{"formula": "(11-20) AuPd surface", "sg": "R-3m, no. 166", "case": "8.5 Å thick film", "xc": "PBE", "remark": "doubtful: it includes the strain energy of another functional's geometry", "surface energy [J/m²]": 1.29}
{"formula": "MnP-type PdSi", "sg": "Pnma", "case": "(001) surface, 12.2 Å film", "xc": "PET-OMat-S (machine-learned potential)", "surface energy [J/m²]": 1.36}